First-principles data

1. Nb2Al in I4/mmm, on the lattice of Nb2In: r2SCAN calculated bandgap energy 0.00 eV; vs experimental value: unstrained Nb2Al (P42/mnm): band gap = 0 eV (a metal, no gap)
2. TiWO₅ in Pmc2₁, orthorhombic, +0.75% strain applied along the [100] axis: PBEsol calculated bandgap energy 0.75 eV
3. perovskite TlMnF₃: HSE06 calculated bandgap energy 4.32 eV
4. NiAuCuIn in P4₂22, tetragonal: HSE06 calculated bandgap energy 0.00 eV
5. K₂CaPbI₆ in Fm3̄m, cubic: r2SCAN+D3(BJ) calculated bandgap energy 3.41 eV
6. RhSn2 in Fm-3m: vdW-DF3-opt2 calculated bandgap energy 0.00 eV; vs experimental value: RhSn2 (C16, I4/mcm): band gap = 0 eV (a metal, no gap)
7. GaBP2 in P3m1, -0.8% biaxial strain in the (11-20) plane: SCAN calculated bandgap energy 0.27 eV
8. PbI₂, 2D sheet, +1% in-plane biaxial strain: rSCAN calculated bandgap energy 2.82 eV
9. TaPCl in Cm, monoclinic: HSE06+D3(BJ) calculated bandgap energy 0.00 eV
10. FePd2Se2 in Ibam, -0.8% uniaxial strain along [010]: PBEsol calculated bandgap energy 0.00 eV
11. Ag₂ZnO₄ in Fd3̄m, cubic, at the lattice parameters of Cu₂ZnO₄: HSE12s (remark: doubtful: a missing or small moment may come from starting with too little spin, or none) calculated bandgap energy 0.00 eV
12. LiMgAu₈Zn₂Ga₄ in I4/mmm, tetragonal, at the lattice parameters of LiMgRh₈Zn₂Ga₄: PBEsol calculated bandgap energy 0.00 eV
13. Ti2Bi in I4/mmm, at 8 GPa: TM calculated bandgap energy 0.00 eV
14. Sb2InSe4Cl in C2/m: r2SCAN0 calculated bandgap energy 2.40 eV
15. MgCdS2 in P3m1: HSE06 calculated bandgap energy 3.02 eV
16. Ti₂S₃ in R3̄, rhombohedral, +3% strain applied along the [112̄0] axis: HSE06 calculated bandgap energy 0.00 eV